Simulation summary

single interstitial Rh atom in a-SiO2, charge state +1, averaged over cells
functional: HSE06 on r²SCAN geometries
remark: the same calculation in r2SCAN missed its lab check; a learned potential made the glass
barrier for 10 Å migration out of its deepest site: 0.56 eV

single interstitial K atom in a-MgSiO3, charge state +1, averaged over cells
functional: PBEsol on r²SCAN geometries
remark: not checked against measurements; a learned potential made the glass; a lower path may be missing
barrier for 10 Å migration out of its deepest site: 2.72 eV

single Zn interstitial in bond-switching amorphous SiO2 of ordinary density, charge state 0, averaged over cells
functional: HSE06 on r²SCAN geometries
remark: not checked against measurements; the glass is a bond-switching model
barrier for 10 Å migration out of its deepest site: 1.17 eV

an extra Mo atom in phosphosilicate glass with one P to eight Si, charge 0, mean over cells
functional: DD-PBE0 on r²SCAN geometries
remark: not checked against measurements; the glass is a bond-switching model; a lower path may be missing; an electronic state is unsure; a saddle is unconfirmed
barrier for 10 Å migration out of its deepest site: 3.63 eV

single Na atom inserted into an organosilicate glass network (SiCOH) with a 2:3 ratio of methyl groups to Si atoms, charge state +1, averaged over cells
functional: HSE06 on r²SCAN geometries
remark: not checked against measurements; the glass is a bond-switching model
barrier for 10 Å migration out of its deepest site: 0.80 eV

single Mg atom inserted into an organosilicate glass network (SiCOH) with a 2:3 ratio of methyl groups to Si atoms, charge state +2, averaged over cells
functional: HSE06 on r²SCAN geometries
remark: not checked against measurements; the glass is a bond-switching model; a saddle is unconfirmed
barrier for 10 Å migration out of its deepest site: 2.00 eV

single interstitial Cu atom in a-Si4O5N2, charge state +1, averaged over cells
functional: r²SCAN+rVV10 on r²SCAN geometries
remark: not checked against measurements; a learned potential made the glass
barrier for 10 Å migration out of its deepest site: 1.81 eV

an extra Al atom in amorphous SiO2 with one OH group to six Si, charge +1, mean over cells
functional: HSE06 on r²SCAN geometries
remark: not checked against measurements; the glass is a bond-switching model; a lower path may be missing
barrier for 10 Å migration out of its deepest site: 4.10 eV

sodium interstitial in hydrogenated silicon nitride glass (SiN:H), 20 at.% hydrogen, charge state +1, averaged over cells
functional: r2SCAN
remark: not checked against measurements; the glass is a bond-switching model; the guest binds to a flaw of the glass in some cells
barrier for 10 Å migration out of its deepest site: 1.28 eV

an extra Cu atom in amorphous SiO2 of ordinary density, built by bond switching, charge 0, mean over cells
functional: PBEsol on r²SCAN geometries
remark: not checked against measurements; the glass is a bond-switching model
barrier for 10 Å migration out of its deepest site: 0.23 eV

single interstitial Sn atom in a-SiO2, charge state +1, averaged over cells
functional: r²SCAN+rVV10 on r²SCAN geometries
remark: the same calculation in r2SCAN missed its lab check; a learned potential made the glass
barrier for 10 Å migration out of its deepest site: 0.80 eV

single interstitial Mg atom in a-Al3O3N, charge state +2, averaged over cells
functional: DD-PBE0 on r²SCAN geometries
remark: not checked against measurements; a learned potential made the glass; a lower path may be missing
barrier for 10 Å migration out of its deepest site: 2.55 eV